Simulation summary

H2Mn (Fm-3m) by r2SCANh => largest atomic moment 3.28 μB, magnetisation 2.07 T, lead of parallel spins over the best other order 28 meV per magnetic atom
GaO6OsSr2 (R-3m) by r2SCAN+rVV10 => largest atomic moment 1.15 μB, magnetisation 0.00 T
Ba2CrKTe5 (P21/m) by r2SCAN+rVV10 => largest atomic moment 3.08 μB, magnetisation 0.00 T, size of the spin polarisation at Fermi level 0.0 %, lead of parallel spins over the best other order -9.8 meV per magnetic atom
Au2IrMgO4 (P2/m) by r²SCAN (remark: the magnetic order is undecided) => largest atomic moment 0.32 μB, size of the spin polarisation at Fermi level 62 %
Cs13Fe4O17 (P1) by r2SCAN+U (remark: the magnetic order is undecided) => largest atomic moment 2.35 μB, magnetisation 0.16 T, lead of parallel spins over the best other order 0.0 meV per magnetic atom
NiFeCrO4 (Imma) by PBE => largest atomic moment 3.30 μB, magnetisation 0.00 T, lead of parallel spins over the best other order -108 meV per magnetic atom; vs measured: NiFeCrO4 (spinel, Fd-3m): saturation moment per atom 0.086 μB
Bi2O5V (Imm2) by r2SCAN+U => largest atomic moment 0.67 μB, magnetisation 0.00 T, lead of parallel spins over the best other order -24 meV per magnetic atom
O9Ta7V2 (C2) by PBE => largest atomic moment 0.87 μB, magnetisation 0.00 T, size of the spin polarisation at Fermi level 0.0 %, lead of parallel spins over the best other order -10 meV per magnetic atom
Fe5HO13P3 (P21) by r2SCAN+U (remark: the magnetic order is undecided) => largest atomic moment 3.51 μB, magnetisation 0.20 T, lead of parallel spins over the best other order -6 meV per magnetic atom
Fe4Co2NiIr (P4mm) by r²SCAN => largest atomic moment 3.23 μB, magnetisation 2.15 T, size of the spin polarisation at Fermi level 66 %, lead of parallel spins over the best other order 7 meV per magnetic atom
CuIO6Sr (R3) by r2SCAN+rVV10 (remark: the magnetic order is undecided) => largest atomic moment 1.02 μB, magnetisation 0.00 T, lead of parallel spins over the best other order -1 meV per magnetic atom
Cl8Cu3K4 (Cmmm) by r2SCAN+rVV10 => largest atomic moment 0.55 μB, magnetisation 0.00 T, lead of parallel spins over the best other order -5 meV per magnetic atom